Computed values

Formula, Symmetry, Method, Remark, Result
zircon-type ErCrO4, -, r2SCAN+U, 4f levels left out, theoretical least direct gap 0.62 eV
ScNi4B, P6/mmm, r²SCAN, -, formation energy -0.4 eV per atom
cubic LuPd2Zn, Fm-3m, GGA-PBE, -, volume 18 Å³ per atom
hexagonal Re7B3, P63mc, r²SCAN, -, magnetic moment 0.0 μB per atom
cubic Li3La3Sb4, I-43d, HSE, -, theoretical least direct gap 0.61 eV
monoclinic La2Zr3Si4, P21/c, r²SCAN, -, volume 22 Å³ per atom
CrBrCl2, C2/m, r2SCAN+U+rVV10, the magnetic order is undecided, largest atomic moment 2.77 μB; magnetisation 0.37 T; lead of parallel spins over the best other order 0.0 meV per magnetic atom
monoclinic AsHBr2, P21/c, HSE, -, theoretical least direct gap 3.67 eV
orthorhombic AgCr2Se3Br, Ima2, r²SCAN, -, magnetic moment 0.9 μB per atom
hexagonal WCl3, P63/mcm, r2SCAN+U+rVV10, -, largest altermagnetic splitting 0.04 eV; lead of the best altermagnetic order over the best other 0.7 meV per magnetic atom
orthorhombic K4MgCr2F11, Pmma, r2SCAN+U, -, volume 15 Å³ per atom
orthorhombic Cr5O12, Fmm2, r2SCAN+rVV10, -, largest atomic moment 2.13 μB; magnetisation 0.00 T; lead of parallel spins over the best other order -6 meV per magnetic atom